With r²SCAN+rVV10, we obtain for the etch step SF4(g) → F (on 1 Al) + SF3 (near the surface, with no covalent bond to it), where the SF3 is held as a cation (SF4 breaking its S-F bond) on clean (0001) face of α-phase Al2O3 (1.37 nm² cell) a scissile F–S bond length in the transition structure of 2.25 Å.